Calculated properties

compound & symmetry & method & E_f [eV/atom] & experimental value \\
\hline
cubic hafnium silicide HfSi & Fm-3m & rMS-RPBEl & -0.50 & HfSi (Pnma): formation enthalpy -142.26 kJ/mol \\